{"compound": "cobalt(II) telluride (CoTe)", "space_group": "P4/nmm, No. 129", "system": "2D form, 4 ML", "method": "HSE", "calculated Eg [eV]": 0.00}
{"compound": "PtCu₂Al₂", "space_group": "P3m1, No. 156", "method": "GGA-PBEsol", "calculated Eg [eV]": 0.00}